Calculated properties

| formula | space group | theory | elastic-constant Debye temperature TD [K] |
|---|---|---|---|
| tetragonal Ni2TaZn | P4/mmm | r2SCAN meta-GGA | 355.1 |